First-principles data

Task: estimate the r2SCAN with semicore states result for an O atom (bonded to 1 In, 1 Ga and 2 Zn at 1.83 to 2.47 Å) in amorphous InGaZnO_x (In/Ga/Zn molar ratio 1/3/6) (defect-free, quenched sample 1) (remark: such values missed their lab check; a learned potential made the glass).
Answer: NQCC C_Q for ¹⁷O 2.92 MHz

Q: What does r2SCAN with half a core hole give for an O atom (of a hydroxyl; neighbours Zn at 1.99 Å (which has 4 O), In at 2.18 Å (6 O), Zn at 2.31 Å (5 O); H at 0.978 Å; 0.98 Å from the defect) at interstitial H (charge +1; as a hydroxyl; nearest metals Zn at 2.3 Å, In at 2.5 Å, Zn at 2.6 Å, Ga at 2.6 Å and Zn at 2.8 Å) in glassy InGaZnO₄ (1 eV broadening, energy scale calibrated to ZnO's measured peak) (remark: not checked against measurements; a learned potential made the glass)?
A: The maximum cross-section σ_max of the 1st of 3 O K-edge absorption peaks is 0.88 Mb, the σ_peak (O K-edge, 2nd of 3 peaks) is 1.36 Mb and the peak absorption cross section σ_peak at the oxygen K edge (3rd peak out of 3) is 0.61 Mb.